First-principles data

Formula & Space group & Case & Theory & Remark & Result & measured \\
\hline
trigonal AlGaWO6 & P-31c, trigonal & - & GGA-PBEsol & without LO-TO splitting & highest zone-center phonon frequency 818 cm⁻¹ & - \\
monoclinic LiNCO & Pm, monoclinic & - & RPA@r²SCAN & doubtful: it includes the strain energy of another functional's geometry & formation energy -0.2 eV per atom & - \\
NiAs-type MgTe & P63/mmc & +0.5% uniaxial strain along [1-100] & GGA-PBEsol & - & hole mass (harmonic mean over directions) 0.291 m_e; energy relative to the unstrained cell 0.118 meV/atom; uniaxial stress, positive in tension 0.306 GPa & - \\
tetragonal Fe3Pt2Pd3 & P-4m2, tetragonal & +4.5% (001) biaxial strain & DFT-LDA & - & density of states within about 0.2 eV of the Fermi level 0.979 states/eV per atom; spin polarisation near the Fermi level -43.17 %; largest spin moment on one atom 3.003 μB & - \\
trigonal Na2BePbP2 & P3m1, trigonal & - & N12 & doubtful & static dielectric constant 15 & - \\
orthorhombic BaYAlO4 & Imma, orthorhombic & fixed BaScAlO4 cell & GGA-PBEsol & - & theoretical smallest direct gap 2.705 eV & - \\
stannite-type Cu2CdSnS4 & - & uniaxially strained by -0.5% along [100] & GGA-PBEsol & - & energy relative to the unstrained cell 0.079 meV/atom; uniaxial stress, positive in tension -0.201 GPa & - \\
orthorhombic FeCo3Ge & Cmcm, orthorhombic & at p = 2 GPa & vdW-DF2 & - & density of states within about 0.2 eV of the Fermi level 0.772 states/eV per atom; spin polarisation near the Fermi level -38.28 %; largest spin moment on one atom 2.622 μB & - \\
tetragonal TaTi & P4/nmm, tetragonal & +1.5% (100) biaxial strain & EAM (force field) & - & volume 18 Å³ per atom & - \\
CuInI4 & C2/m & - & GGA-PBEsol & doubtful: the gap is so narrow that the bands may be crossed or inverted & theoretical smallest direct gap 0.236 eV & - \\
trigonal Co7RhNi2 & P3m1, trigonal & - & GGA-PBEsol & - & net magnetic moment 1.3 μB per atom & - \\
cubic FeIr3 & Pm-3m, cubic & uniaxially strained by +0.8% along [001] & PET-OMat-S (machine-learned potential) & - & volume 14 Å³ per atom & - \\
cubic MoMnOsZn & F-43m, cubic & - & PBEsol+SOC & - & density of states within about 0.2 eV of the Fermi level 0.735 states/eV per atom; largest spin moment on one atom 1.040 μB; largest orbital moment on one atom, in size 0.055 μB & - \\
C5H8S3 & C2/c & - & HSE06+D3 & - & volume 12 Å³ per atom & - \\
Cd5ZnS5Se & Cm & - & PET-OMat-S+D3(BJ) (machine-learned potential) & - & volume 25 Å³ per atom & - \\
tetragonal XeBr2 & I4/mmm, tetragonal & - & rVV10 & - & lowest optical phonon at the zone centre (negative if imaginary) 58.45 cm⁻¹ & - \\
cubic Co7Cu & Fm-3m, cubic & - & revTPSS & - & net magnetic moment 1.5 μB per atom & - \\
cubic C6N4 & P-43m, cubic & - & DD-PBE0 & - & theoretical smallest direct gap 5.665 eV & - \\
monoclinic Hg8S6TeSe & Pm, monoclinic & - & r2SCAN meta-GGA & - & lattice constant a 6.998 Å; lattice constant b 8.537 Å; lattice constant c 7.411 Å; density 7.514 g/cm³; mean distance to the nearest neighbour 2.592 Å; β of the conventional cell 90.08 ° & - \\
tetragonal In4GaSb5 & I-4, tetragonal & - & r2SCAN meta-GGA & doubtful: the gap is so narrow that the bands may be crossed or inverted & theoretical band gap 0.1 eV & Ga0.2In0.8Sb (alloy, F-43m): band gap 0.23 eV (polycrystal, 300 K, electrical and optical) \\
triclinic C9H7As3 & P-1, triclinic & at p = 4 GPa & rVV10 & - & theoretical band gap 0.4 eV & - \\
monoclinic V5Pt & C2/m, monoclinic & - & r2SCAN meta-GGA & - & density of states within about 0.2 eV of the Fermi level 0.704 states/eV per atom; shear modulus (Hill average) 81.43 GPa; Young's modulus (Hill average) 217.6 GPa; Poisson's ratio (Hill average) 0.336; longitudinal speed of sound in a polycrystal 5.971 km/s; transverse speed of sound in a polycrystal 2.965 km/s & - \\
C2H8ClNOSn & P-1 & - & evGW0@PBEsol & - & theoretical band gap 6.0 eV & - \\
hexagonal TiFeAs & P-62m, hexagonal & - & r2SCAN meta-GGA & - & formation energy -0.6 eV per atom & - \\